{"compound": "ordered Sc0.125Al0.875N", "space_group": "Cm, no. 8", "system": "interstitial K atom, ordered phase of the alloy", "method": "DD-RSH-CAM", "remark": "this charge state isn't settled", "nearest-neighbour K–N distance, charge state +1 [Å]": 2.20, "nearest-neighbour K–N distance, charge state -1 [Å]": 2.33}
{"compound": "aluminium nitride", "system": "K substituting for Al", "method": "DD-RSH-CAM", "nearest-neighbour K–N distance, charge state 0 [Å]": 2.30, "displacement of K from the lattice site in charge state 0 [Å]": 0.16}